Crystal; Space group; Case; Method; Remark; ΔE_sub [eV]
CaY3Pt8; P3m1; Ni substituting for Pt (site 2 of 4), 1 in 24; r2SCAN+rVV10; -; 0.8
cubic lanthanum oxide; -; Pb substituting for La (site 1 of 2), substitution level 1/16; DFT-PBEsol; -; 6.8
MnAl12; Im-3; Si substituting for Mn, substitution level 1/4; DFT-HSE06; doubtful: it includes the strain energy of another functional's geometry; 1.9
SrBi2O4; C2/m; Lu substituting for Sr, substitution level 1/4; rev-vdW-DF2; doubtful: it includes the strain energy of another functional's geometry; -0.7